Ca2Pd9Sn3 (Cmcm, #63); DFT (r2SCAN); theoretical band-gap energy: 0.00 eV
Sc5MgAl6 (Immm, #71); DFT (r2SCAN); theoretical band-gap energy: 0.00 eV